{"formula": "bilayer of HfSSe (S-Hf-Se from the bottom) on GaSe with its upper layer shifted 1/6 of the cell's long diagonal from AbbA AcB stacking", "case": "A/B/C positions listed from the lowest plane, anions capitalized, commensurate cell from straining to a common lattice, AbbA BaC is at 1/3", "xc": "r2SCAN+rVV10", "remark": "not checked against measurements", "relative energy ΔE referenced to AbbA BaC stacking [meV per unit cell]": 36.22, "van der Waals gap (distance between facing atomic planes) [Å]": 3.522, "electrostatic potential of the top vacuum region relative to the bottom one [mV]": -122.2}
{"formula": "a-InGaZnO (In:Ga:Zn = 1:4:1)", "case": "O atom (bonded to 3 Ga at 1.90 to 1.92 Å), quenched structure 6, no defects", "xc": "LAK on r2SCAN geometries", "remark": "such values missed their lab check; a learned potential made the glass", "¹⁷O QCC (C_Q) [MHz]": 5.70}
{"formula": "α-AlF3(01-12) at its sixfold site", "case": "reaction Al(NH3)* + NH3(g) → Al(NH3)2* at a top Al atom (originally bonded to 6 F), 1.92 nm² cell", "xc": "RPBE//r2SCAN+rVV10", "remark": "not checked against measurements; a state may be metastable", "reaction energy of the ligand uptake step [eV]": -0.09}
{"formula": "4H-SiC(11̄00)/SiO₂ interface structure", "case": "added C atom (bonded to 1 O at 1.15 Å and 1 C at 1.29 Å with an angle of 175°; 1.6 Å into the amorphous SiO2 from the interface) at interstitial C (charge +2; 1.6 Å into the amorphous SiO2 from the interface) in a stack", "xc": "HSE06", "remark": "one small model of the interface; includes a wider rearrangement of the stack; atoms move off their sites", "IAO partial charge on C in the ground state [e]": 0.48}
{"formula": "amorphous GaZnO_x (Ga/Zn = 2/1)", "case": "O atom (of a hydroxyl; neighbours Ga at 1.92 Å (which has 4 O), Zn at 2.04 Å (4 O), Zn at 2.43 Å (5 O); H at 0.992 Å; 0.99 Å from the defect) at interstitial H (charge -1; as a hydroxyl; nearest metals Zn at 2.3 Å, Ga at 2.4 Å, Ga at 2.5 Å, Ga at 2.7 Å and Ga at 2.8 Å)", "xc": "r2SCAN", "remark": "not checked against measurements; a learned potential made the glass; metals trap two of the electrons; includes a lasting rearrangement of the glass; without the cell's charged background, about 0.2 eV higher per unit of positive charge; with the core hole its sign may differ", "initial-state oxygen 1s core-electron binding energy minus its mean value in the film without defects [eV]": 0.69, "initial-state O 1s core-level binding energy shift relative to the same atom in the defect-free structure [eV]": 0.84}
{"formula": "bare hexagonal La2O3(0001)", "case": "band of the symmetric C-H stretch of CH3 bonded to N (one mode per cell) at the reacting site after the step SiMe3(NMe2) → SiMe3* + NMe2*, 1.2 nm² cell", "xc": "PBEsol", "remark": "not checked against measurements; the product may have lower forms; rough, from few k-points", "sum of the two in-plane components of the infrared intensity per cell [km/mol]": 52}
{"formula": "H-covered Si(110) with one H adsorbed on each first-layer Si atom", "case": "one impact of a neutral 25 eV Ar atom, normal incidence, impact parameter 1.30 Å to H (1.2 Å above the top) and 1.31 Å to Si (at the top), slab at 0 K", "xc": "r2SCAN molecular dynamics", "remark": "not checked against measurements; one trajectory, not a mean", "final kinetic energy of the scattered Ar atom [eV]": 1.97, "E_f/Ei of the scattered Ar [%]": 7.9, "final polar angle of the scattered Ar atom relative to the surface normal [°]": 19, "angle through which the reflected Ar projectile is deflected from its original direction [°]": 161}
{"formula": "gaseous VS2", "case": "name: vanadium disulfide", "xc": "ωB97M-V//ωB97X-D3(BJ)", "remark": "spin-contaminated", "proportion of S 3p character in the vertically ionised molecular orbital [%]": 9, "proportion of V 4s character in the vertically ionised molecular orbital [%]": 7}
{"formula": "a-InGaZnO (In:Ga:Zn = 2:3:1)", "case": "12 non-hydroxyl O atoms (those within 4 Å of the defect) at interstitial H (charge -1; as a hydroxyl; nearest metals Zn at 2.4 Å, Ga at 2.6 Å, In at 2.7 Å, In at 2.8 Å and Ga at 3.0 Å)", "xc": "r2SCAN", "remark": "not checked against measurements; a learned potential made the glass; it may ionize in a larger cell; metals trap two of the electrons, and in HSE06 such forms are almost never as stable as charge +1; without the cell's charged background, about 0.2 eV higher per unit of positive charge", "average O 1s XPS binding-energy shift (initial-state approximation, referenced to the same atoms without the defect) [eV]": -0.09}
{"formula": "adsorbate-free Mo (110) facet", "case": "C atom (bonded to 2 H, N and C; one of 6 alike) of intact adsorbed Ta(NtBu)(NEt2)3, coverage = 0.65/nm2", "xc": "r2SCAN ΔSCF on r2SCAN+rVV10 geometries", "remark": "not checked against measurements", "core-level C 1s binding-energy shift (relative to C bonded to 2 H, N and C in gaseous Ta(NtBu)(NEt2)3, a mean over 6 such atoms, after adding the adsorbate-free surface's work function) [eV]": -0.72, "initial-state part of the C 1s shift (relative to C bonded to 2 H, N and C in gaseous Ta(NtBu)(NEt2)3, a mean over 6 such atoms, after adding the adsorbate-free surface's work function) [eV]": 1.33, "final-state (screening) part of the C 1s shift (relative to C bonded to 2 H, N and C in gaseous Ta(NtBu)(NEt2)3, a mean over 6 such atoms, after adding the adsorbate-free surface's work function) [eV]": -2.05}
{"formula": "4H-SiC", "sg": "P63mc", "case": "C on Si's site next to Cl on C's site, on the hexagonal site of C and the quasi-cubic site of Si, net spin 1 μB at charge +2 and 0 μB at charge +1, in a metastable form at charge +2", "xc": "HSE06", "remark": "other motions may carry the capture; such barriers missed their lab check, and real ones can be far lower", "Marcus barrier for electron capture in charge state +2 [eV]": 0.18}
{"formula": "m-HfO₂", "case": "fluorine-calcium pair (Fᵢ–Ca_Hf), net spin moment: 1 μB for charge -2, 0 μB for charge -3, metastable defect configuration for charge -3", "xc": "DD-r2SCAN + one-dimensional multiphonon theory with HSE06 coupling", "remark": "one charge is never the lowest (negative U); the host also self-traps holes; from an extrapolated curve; other routes probably dominate; depends on where the coupling is taken; such values missed their lab check badly, and real capture can be far faster", "hole trapping cross-section at room temperature, direct multiphonon mechanism, trap charge -3 before capture [cm²]": 5.6e-17}
{"formula": "reaction CoCp(CO)2(g) + 12 N2O(g) → Co(s) + 7 CO2(g) + 5/2 H2(g) + 12 N2(g)", "xc": "ωB97M(2) with measured sublimation enthalpies", "remark": "the same calculation in ωB97M-V missed its lab check", "ΔrH(298 K) [eV]": -34.91}
{"formula": "MgAl₂O₄ spinel", "case": "lithium interstitial (Liᵢ)", "xc": "DD-RSH-CAM + a hydrogenic model with r2SCAN's band mass", "remark": "a lower state may be missing; the host's gap may be too wide; this method missed its lab check", "(1+/0) CTL above the VBM [eV]": 9.15, "(1+/0) CTL below the CBM [eV]": 0.08}
{"formula": "GaN", "case": "sulfur-fluorine pair (S_N–F_N), ground-state configuration in each charge state", "xc": "r2SCAN", "remark": "not checked against measurements", "relaxation volume ΔV_rel of the +1 charge state, Fermi energy at the valence band edge [Å3]": 18.6, "trace of the relaxation volume tensor for q = +1, EF at the CBM [Å3]": 24.3, "sensitivity of the defect formation energy to biaxial tensile strain in the (001) plane, charge state +1, electron chemical potential at the VBM [meV/%]": -323, "dE_f/dε for uniaxial stress ∥ [100] (ε > 0 in tension, q = +1, EF = E_VBM, min. over orientations) [meV/%]": -177, "upper limit over orientations of the formation energy vs. tensile strain slope, uniaxial stress along [100], charge +1, Fermi energy at the valence band edge [meV/%]": -18}
{"formula": "a-InGaZnO (In:Ga:Zn = 2:1:1)", "case": "O atom (bonded to 3 In at 2.07 to 2.17 Å), quenched structure 8, no defects", "xc": "LAK on r2SCAN geometries", "remark": "such values missed their lab check; a learned potential made the glass", "¹⁷O QCC (C_Q) [MHz]": 5.03}
{"formula": "low-cristobalite SiO₂(101) (single-silanol coverage: 4.9 nm⁻²)", "case": "band of the antisymmetric deformation of CH3 bonded to N (12 modes per cell) at the reacting site after the step Ge-O-H* + Hf(NMe2)4 → Ge-O-Hf(NMe2)3* + HNMe2 (earlier: GeCl4 binds at O-H and loses Cl as HCl, then H2O replaces the grafted group's Cl with OH, releasing HCl (three times)), 1.6 nm² surface cell", "xc": "r2SCAN+rVV10", "remark": "such values missed their lab check in r2SCAN+rVV10; the product may have lower forms", "min. harmonic freq. in the band [1/cm]": 1446, "maximum harmonic wavenumber among the band's modes [1/cm]": 1510, "band position in the harmonic approximation with the electric vector perpendicular to the surface [1/cm]": 1472, "ν̃_harm for in-plane polarised light [1/cm]": 1479}
{"formula": "m-ZrO₂", "case": "lanthanum-lanthanum pair (La_Zr–La_Zr), charge -1, spin 1/2, about C1 symmetry, nucleus: O with 3 Zr at 2.06 to 2.15 Å, 2.56 Å from the atom with the most spin", "xc": "DD-PBE0 on HSE06 geometries", "remark": "this charge is never the stable one", "¹⁷O Fermi contact term [MHz]": -13.6, "¹⁷O dipolar hyperfine coupling T (A∥ = a_iso + 2T) [MHz]": -12.2, "∫(ρ↑ − ρ↓) dV over the atom's Voronoi cell [electrons]": 0.071}
{"formula": "adsorbate-free Ir (111) facet", "case": "C atom (bonded to 3 H and O; one of 4 alike) of intact adsorbed Ti(OMe)4, coverage = 0.98/nm2", "xc": "r2SCAN+rVV10", "smallest bonded C–H distance [Å]": 1.09, "longest C–H bond length [Å]": 1.10, "r(C-O) [Å]": 1.41, "perpendicular height above the outermost heavy atom of the adsorbate-free substrate [Å]": 3.9}
{"formula": "α-Al2O3", "sg": "R-3c", "case": "Os on Al's site, charge -2, spin 1/2, about C1 symmetry, nucleus: O with 3 Al at 1.75 to 1.86 Å and 1 Os at 2.28 Å, 2.28 Å from the atom with the most spin", "xc": "HSE06", "remark": "this charge is never the stable one", "¹⁷O Fermi contact term [MHz]": -110, "¹⁷O dipolar hyperfine coupling T (A∥ = a_iso + 2T) [MHz]": -12.3, "oxygen-17 quadrupole coupling constant (QCC) [MHz]": 2.31, "nuclear quadrupole coupling asymmetry η": 0.62, "∫(ρ↑ − ρ↓) dV over the atom's Voronoi cell [electrons]": 0.089, "s contribution to the site's PAW-sphere spin magnetisation [electrons]": 0.012}
{"formula": "the first transition state in the aqueous cleavage of the Si-O bond of Si(CH3)(OH)2-OSi(OH)3 (a cluster model of a low-k organosilicate) by H2F3⁻", "case": "3 further explicit waters, etchant at 1 mol/L, associative path; at this point: Si-F forms and 2 H transfers", "xc": "ωB97M-V/SMD//B3LYP-D4", "Wiberg bond index of the Si–O bond to the leaving group": 0.70, "intrinsic atomic orbital partial charge on the central silicon atom [e]": 1.82, "net atomic charge of the leaving O from IAO population analysis [e]": -1.02, "Si-F Wiberg bond order (forming bond)": 0.20}
{"formula": "Ni₂Al₃", "sg": "#164", "case": "yttrium at the aluminum position (Y_Al), lowest-energy inequivalent site", "xc": "r2SCAN", "Y Bader charge [e]": 1.48, "atomic magnetic moment of yttrium [μ_B]": 0, "relaxation volume [Å3]": 14.6, "nearest Y–Ni separation [Å]": 2.48, "nearest Y–Al separation [Å]": 2.90}
{"formula": "amorphous InZnO_x (In/Zn = 5/1)", "case": "O atom (neighbours Zn at 2.00 Å (which has 4 O), In at 2.10 Å (6 O), In at 2.12 Å (5 O); 3.22 Å from the defect) at an O vacancy holding one H (charge +1; as H on metal; the missing O was bonded to 3 In and 1 Zn; nearest metals In at 2.1 Å, In at 2.2 Å, In at 2.6 Å, Zn at 3.3 Å and In at 3.4 Å)", "xc": "LAK on r2SCAN geometries", "remark": "such values missed their lab check; a learned potential made the glass", "¹⁷O QCC (C_Q) [MHz]": 4.30, "asymmetry parameter of the nuclear quadrupole interaction": 0.55}
{"formula": "amorphous InZnO_x (In/Zn = 1/5)", "case": "O atom (bonded to 4 Zn; 3.54 Å from the defect) at an O vacancy holding one H (charge +1; as H on metal; the missing O was bonded to 4 Zn; nearest metals Zn at 1.9 Å, Zn at 1.9 Å, Zn at 2.1 Å, Zn at 2.6 Å and Zn at 3.2 Å)", "xc": "LAK on r2SCAN geometries", "remark": "such values missed their lab check; a learned potential made the glass", "¹⁷O QCC (C_Q) [MHz]": -3.17}